First-principles data

Task: estimate the r²SCAN result for Eu4Sb2O in I4/mmm, no. 139.
Answer: ΔHf -1.85 eV per atom

Task: estimate the HSE result for Ba5Bi2OS in P4/mmm, no. 123.
Answer: ΔHf -1.69 eV per atom

Q: What does DFT-LDA give for layered LiRhO2 in R-3m, no. 166?
A: The ΔHf is -1.61 eV per atom.

Task: estimate the HSE result for Ba4ZnAl in P4/mmm, no. 123 (remark: doubtful: it includes the strain energy of another functional's geometry).
Answer: ΔHf -0.12 eV per atom

Q: What does N12 give for Sc4CS3 in I4/mmm, no. 139?
A: The ΔHf is -1.47 eV per atom.

Task: estimate the MACE-MPA-0 (machine-learned potential) result for Sc2Cu2Zn in Immm, no. 71.
Answer: ΔHf -0.27 eV per atom

Task: estimate the HSE result for BaTiS3 in Cmmm, no. 65.
Answer: ΔHf -1.78 eV per atom

Q: What does MS-B86bl give for CSi9 in Imm2, no. 44 (remark: doubtful: it includes the strain energy of another functional's geometry)?
A: The ΔHf is 0.12 eV per atom.

Task: estimate the DFT-LDA result for NbWB2 in Pmc21, no. 26.
Answer: ΔHf -0.64 eV per atom

Task: estimate the rVV10 result for Rb4SSe in R-3m.
Answer: ΔHf -1.14 eV per atom

Q: What does rMS-RPBEl give for Zr3PdCu2Al3 in P-62m, no. 189?
A: The ΔHf is -0.61 eV per atom.

Task: estimate the mBEEF result for MoNb4N5 in P-6m2, no. 187.
Answer: ΔHf -1.02 eV per atom

As measured, NbNi (phase not stated) has a formation enthalpy of -45.2 kJ/mol.
Task: estimate the PET-OMat-S (machine-learned potential) result for NbNi in Pmma, no. 51.
Answer: ΔHf -0.14 eV per atom

Q: What does GGA-PBEsol give for Rh2In2Sn in P-3m1, no. 164?
A: The ΔHf is -0.43 eV per atom.

Task: estimate the PBEsol+D3(BJ) result for ordered Cu2ZnSnSe0.5S3.5 in Pm, no. 6 (remark: doubtful: it includes the strain energy of another functional's geometry).
Answer: ΔHf -0.50 eV per atom

Q: What does WC give for ZnAl2Se4 in I-4 (remark: doubtful: it includes the strain energy of another functional's geometry)?
A: The ΔHf is -0.80 eV per atom.

Q: What does MACE-MPA-0 (machine-learned potential) give for AuAg2In in I4/mmm, no. 139?
A: The ΔHf is -0.12 eV per atom.

Task: estimate the vdW-DF2 result for ordered Sr0.5Ca0.5O2 in C2, no. 5.
Answer: ΔHf -2.33 eV per atom

Task: estimate the r²SCAN result for HfPtZnCu in I-4m2, no. 119.
Answer: ΔHf -0.52 eV per atom

Task: estimate the GGA-PBEsol result for Sc6Ga2O in Fm-3m.
Answer: ΔHf -1.03 eV per atom

Task: estimate the LAK result for SnSi2Ge3 in P3m1, no. 156.
Answer: ΔHf 0.13 eV per atom

Task: estimate the PET-OMAD-S (machine-learned potential) result for CaAgPtGe2 in I-4m2, no. 119.
Answer: ΔHf -0.53 eV per atom

Q: What does DFT-LDA give for Ba3MoO6 in R-3, no. 148 (remark: doubtful: it includes the strain energy of another functional's geometry)?
A: The ΔHf is -2.93 eV per atom.

Q: What does SCAN give for ordered VSi0.75Ge0.25S in I-42m, no. 121 (remark: doubtful: it includes the strain energy of another functional's geometry)?
A: The ΔHf is -0.51 eV per atom.

Q: What does MACE-MPA-0 (machine-learned potential) give for LiYSTe in P3m1, no. 156?
A: The ΔHf is -1.59 eV per atom.

Q: What does PBEsol+D3 give for CaMgBiBr in R-3m, no. 166 (remark: doubtful: it relaxed to a cell whose proportions differ from the given one's by over 8%)?
A: The ΔHf is -1.27 eV per atom.

Task: estimate the r²SCAN result for Nb3WO6 in R3, no. 146.
Answer: ΔHf -2.17 eV per atom

Q: What does r²SCAN give for Sr2PtAl in R3m?
A: The ΔHf is -0.71 eV per atom.

Q: What does TM give for Ti3Ta3Al2C4 in P-3m1, no. 164?
A: The ΔHf is -0.76 eV per atom.

Q: What does vdW-DF3-opt2 give for Pb2CdSn3S6 in C2/m, no. 12 (remark: doubtful: it includes the strain energy of another functional's geometry)?
A: The ΔHf is -0.60 eV per atom.

Q: What does MACE-MPA-0 (machine-learned potential) give for ordered NaCd0.5Zn1.5Al0.5Ga0.5Se4 in P1, no. 1?
A: The ΔHf is -0.81 eV per atom.

Task: estimate the PET-MAD-S 1.6 (machine-learned potential) result for ordered CsLi2P0.5Sb0.5 in Pmm2, no. 25.
Answer: ΔHf -0.67 eV per atom